Simulation summary

## Ba2Mg4In3Ga (space group C222), Au substituting for In (4-fold site), 1 in 9
DFT-PBEsol results
a-axis length: 7.063 angstrom
unit-cell edge length b: 6.802 angstrom
length of lattice vector c: 11.59 angstrom
mean dopant–neighbour distance over the 4 closest atoms: 2.699 angstrom
atomic volume change ΔΩ/Ω$_0$: -1.239 %

## orthorhombic MoPtNi$_2$ (space group No. 62)
DFT-r2SCAN results
a-axis length: 9.260 angstrom
unit-cell edge length b: 4.302 angstrom
length of lattice vector c: 5.151 angstrom

## Ga2AlNP2 (space group Cm)
DFT-r2SCAN results
a-axis length: 12.32 angstrom
unit-cell edge length b: 3.625 angstrom
length of lattice vector c: 10.24 angstrom

## tetragonal La$_2$Pt$_3$MnSi$_4$ (space group No. 115)
DFT-r2SCAN results
a-axis length: 4.256 angstrom
length of lattice vector c: 10.14 angstrom
mass density: 9.314 g/cm³
average distance from each atom to its closest neighbor: 2.633 angstrom
mean bond length at the Pt site for 4-fold coordination: 2.471 angstrom

## hexagonal Cr$_4$InGeC$_2$ (space group No. 187)
DFT-r2SCAN results
a-axis length: 2.940 angstrom
length of lattice vector c: 12.46 angstrom

## rhombohedral bismuth telluride (space group No. 166), substitutional Ta on the Bi site, 1 of 14 replaced
r2SCAN+rVV10 results
a-axis length: 4.378 angstrom
length of lattice vector c: 31.32 angstrom
mean dopant–neighbour distance over the 6 closest atoms: 2.856 angstrom
atomic volume change ΔΩ/Ω$_0$: -1.642 %

## Mo3Al2C (space group P4132), Cu substituting for Mo, 1 in 12
DFT-r2SCAN results
a-axis length: 6.838 angstrom
mean dopant–neighbour distance over the 2 closest atoms: 2.125 angstrom
atomic volume change ΔΩ/Ω$_0$: -0.689 %

## cubic Zr$_6$PtPd (space group No. 200), substitutional Na on the Zr site, 1 of 24 replaced
DFT-r2SCAN results
a-axis length: 5.457 angstrom
mean dopant–neighbour distance over the 14 closest atoms: 3.186 angstrom
atomic volume change ΔΩ/Ω$_0$: -0.058 %

## triclinic HMnCl$_3$ (space group No. 2)
r2SCAN+rVV10 results
remark: not the ground state
a-axis length: 3.642 angstrom
unit-cell edge length b: 7.054 angstrom
length of lattice vector c: 8.639 angstrom
mass density: 2.630 g/cm³
average distance from each atom to its closest neighbor: 1.940 angstrom
mean interlayer distance: 6.122 angstrom

## hexagonal TiW$_2$NbSe$_8$ (space group No. 187), substitutional Ta on the W site, 1 of 8 replaced
r2SCAN+rVV10 results
a-axis length: 3.394 angstrom
length of lattice vector c: 25.94 angstrom
mean dopant–neighbour distance over the 6 closest atoms: 2.576 angstrom
atomic volume change ΔΩ/Ω$_0$: 0.633 %

## monoclinic Na$_2$Li$_2$RuO$_4$ (space group No. 12), substitutional Hg on the Li site, 1 of 6 replaced
DFT-r2SCAN results
remark: not the ground state
a-axis length: 10.85 angstrom
unit-cell edge length b: 3.121 angstrom
length of lattice vector c: 7.575 angstrom
atomic volume change ΔΩ/Ω$_0$: 6.119 %

## trigonal Ge$_6$SSe$_3$Te$_2$ (space group No. 156)
DFT-r2SCAN results
a-axis length: 3.988 angstrom
length of lattice vector c: 21.44 angstrom

## Sc4C2SSe (space group P-6m2), N substituting for C, 1 in 8
DFT-r2SCAN results
a-axis length: 3.468 angstrom
length of lattice vector c: 12.07 angstrom
mean dopant–neighbour distance over the 6 closest atoms: 2.344 angstrom
atomic volume change ΔΩ/Ω$_0$: -0.872 %

## Pd6Sn2Si (space group P-62m)
DFT-r2SCAN results
a-axis length: 6.939 angstrom
length of lattice vector c: 3.472 angstrom
mass density: 10.37 g/cm³
average distance from each atom to its closest neighbor: 2.553 angstrom
shortest nearest-neighbor distance: 2.431 angstrom

## orthorhombic ordered Mg$_{0.5}$Zn$_{0.5}$Te (space group No. 62)
DFT-r2SCAN results
a-axis length: 11.24 angstrom
unit-cell edge length b: 4.458 angstrom
length of lattice vector c: 11.56 angstrom

## monoclinic Sc$_3$SiTe$_2$ (space group No. 12)
DFT-r2SCAN results
a-axis length: 7.025 angstrom
unit-cell edge length b: 12.16 angstrom
length of lattice vector c: 7.121 angstrom

## tetragonal SrNi$_6$P$_2$ (space group No. 123)
DFT-r2SCAN results
a-axis length: 3.812 angstrom
length of lattice vector c: 8.656 angstrom

## Hf3NbAl2 (space group P-3m1), W substituting for Hf (11-fold site), 1 in 18
DFT-r2SCAN results
a-axis length: 4.754 angstrom
mean dopant–neighbour distance over the 11 closest atoms: 2.920 angstrom
atomic volume change ΔΩ/Ω$_0$: -0.693 %

## monoclinic ThIn$_2$PbTe$_4$ (space group No. 10), substitutional Br on the Te site (next to 3 In, 2 Pb and 1 Th), 1 of 16 replaced
DFT-r2SCAN results
a-axis length: 7.987 angstrom
unit-cell edge length b: 4.528 angstrom
length of lattice vector c: 8.408 angstrom
mean dopant–neighbour distance over the 6 closest atoms: 3.475 angstrom
atomic volume change ΔΩ/Ω$_0$: -0.156 %

## orthorhombic Ti$_2$Ru (space group No. 63)
DFT-r2SCAN results
a-axis length: 3.093 angstrom
unit-cell edge length b: 13.30 angstrom
length of lattice vector c: 4.431 angstrom

## tetragonal barium zirconate (space group No. 140), substitutional Ir on the Zr site, 1 of 6 replaced
DFT-r2SCAN results
a-axis length: 5.887 angstrom
length of lattice vector c: 8.371 angstrom
mean dopant–neighbour distance over the 6 closest atoms: 2.037 angstrom
atomic volume change ΔΩ/Ω$_0$: -2.426 %

## Zn2SeTe (space group P3m1), Cl substituting for Te (site 3 of 4), 1 in 12
DFT-r2SCAN results
a-axis length: 4.161 angstrom
length of lattice vector c: 27.28 angstrom
mean dopant–neighbour distance over the 4 closest atoms: 2.600 angstrom
atomic volume change ΔΩ/Ω$_0$: -0.229 %

## tetragonal TiSn$_2$O$_6$ (space group No. 136), substitutional Cl on the O site (site 2 of 2), 1 of 24 replaced
DFT-r2SCAN results
a-axis length: 4.752 angstrom
length of lattice vector c: 9.508 angstrom
mean dopant–neighbour distance over the 3 closest atoms: 2.399 angstrom
atomic volume change ΔΩ/Ω$_0$: 3.367 %

## ScZnGaAl (space group Pmmm), Ta substituting for Sc, 1 in 8
DFT-r2SCAN results
a-axis length: 4.002 angstrom
unit-cell edge length b: 4.011 angstrom
length of lattice vector c: 4.068 angstrom
mean dopant–neighbour distance over the 12 closest atoms: 2.822 angstrom
atomic volume change ΔΩ/Ω$_0$: -1.448 %